{"formula": "trigonal C3Nb4TaV", "sg": "P3m1, no. 156", "xc": "PET-OMat-S (machine-learned potential)", "compression modulus [GPa]": 214}
{"formula": "cubic Cu2GaZr", "sg": "Fm-3m, no. 225", "xc": "PBEsol", "compression modulus [GPa]": 144}
{"formula": "Zn5S4Se", "sg": "Imm2", "xc": "Stillinger-Weber (force field)", "compression modulus [GPa]": 81}
{"formula": "orthorhombic ordered GaP0.25As0.5Sb0.25", "sg": "Pmm2, no. 25", "xc": "GFN1-xTB (tight binding)", "compression modulus [GPa]": 59}